{"formula": "monolayer of SnSe isostructural with SnS", "case": "at +2% strain along the zigzag axis with the other axis held, uniform polarization reversal at fixed lattice, at the transition state", "xc": "r2SCAN+rVV10", "remark": "not checked against measurements", "minimum Sn–Se distance for 5-fold coordinated Sn [angstrom]": 2.67, "d_max(Sn–Se) for 5-coordinated Sn [angstrom]": 3.29}